{"compound": "BiIn₃Se₆", "space_group": "Pm", "method": "B1WC", "calculated E_gap [eV]": 1.35}
{"compound": "MoTi3C4", "space_group": "I4/mmm", "method": "r2SCAN meta-GGA", "calculated E_gap [eV]": 0.00}
{"compound": "Ge₂Si", "space_group": "P3̄m1", "system": "+1.5% biaxial strain in the (0001) plane, other dimensions held", "method": "r2SCANh", "calculated E_gap [eV]": 0.96}
{"compound": "MgAl₂O₄", "space_group": "Cmcm", "method": "r2SCANh", "calculated E_gap [eV]": 7.09}
{"compound": "Ti₂WAl₅", "space_group": "Pmmm", "method": "HSE12s", "calculated E_gap [eV]": 0.00}
{"compound": "SnZrI₆", "space_group": "R3̄", "method": "GW (G0W0 from r2SCAN)", "calculated E_gap [eV]": 2.10}
{"compound": "SrBi₂O₆", "space_group": "P3̄1m", "system": "+1.5% biaxial strain in the (10-10) plane", "method": "HSE06 hybrid DFT", "calculated E_gap [eV]": 2.88, "experiment": "unstrained SrBi2O6 (P-31m): optical gap 1.93 eV (diffuse reflectance)"}
{"compound": "Au₂SnSb", "space_group": "R3̄m", "system": "-1.5% biaxial strain in the (11-20) plane", "method": "HSE06 hybrid DFT", "calculated E_gap [eV]": 0.00}
{"compound": "FrOsF₆", "space_group": "R3̄m", "method": "RS-DDH", "calculated E_gap [eV]": 6.41}
{"compound": "CaMnCr₄Se₈", "space_group": "F4̄3m", "system": "-0.5% uniaxial strain along [111]", "method": "HISS", "calculated E_gap [eV]": 1.61}
{"compound": "SrLi2Al3", "space_group": "P6/mmm", "method": "SG4", "calculated E_gap [eV]": 0.00}
{"compound": "Ti₅Ru₃", "space_group": "P4/mmm", "method": "HSE06 hybrid DFT", "calculated E_gap [eV]": 0.00}
{"compound": "YCuPb₅", "space_group": "P4/mmm", "method": "vdW-DF-C09", "calculated E_gap [eV]": 0.00}
{"compound": "HfZr₂S₄Se₂", "space_group": "Cm", "method": "rVV10", "calculated E_gap [eV]": 0.68}
{"compound": "CaMnBr₅Cl", "space_group": "P1", "method": "HSE06 hybrid DFT", "calculated E_gap [eV]": 1.07}
{"compound": "Cs2Rb4OTe2", "space_group": "C2/m", "method": "HSE06 hybrid DFT", "calculated E_gap [eV]": 2.51}
{"compound": "InGaSTe₂", "space_group": "Cc", "system": "-1.5% biaxial strain in the (001) plane, other dimensions held", "method": "GW (G0W0 from HSE06)", "calculated E_gap [eV]": 2.48}
{"compound": "MgZn2SeTe2", "space_group": "Imm2", "system": "+6.75% shear strain between [100] and [010]", "method": "MN15", "calculated E_gap [eV]": 3.41}
{"compound": "Zn₂HgSbI₃", "space_group": "Pm", "method": "r2SCAN0", "calculated E_gap [eV]": 2.12}
{"compound": "PbCO₂Cl", "space_group": "C2/m", "system": "+2% biaxial strain in the (010) plane", "method": "MN15", "calculated E_gap [eV]": 6.17}
{"compound": "Ca₄BiTe₂Br", "space_group": "I4/mmm", "method": "HSE06 hybrid DFT", "calculated E_gap [eV]": 1.82}
{"compound": "ordered PbS₀.₅Te₀.₅", "space_group": "R3̄m", "method": "DD-r2SCANH", "calculated E_gap [eV]": 0.94}
{"compound": "LiZnAsO₄", "space_group": "I4̄", "system": "on the lattice of LiZnPO4", "method": "PBEsol+D3(BJ)", "calculated E_gap [eV]": 3.32}
{"compound": "Ag2HgSnS4", "space_group": "I-42m", "method": "HSE06 hybrid DFT", "calculated E_gap [eV]": 1.05, "experiment": "Ag2HgSnS4 (wurtzite-stannite, Pmn21): band gap 1.32 eV"}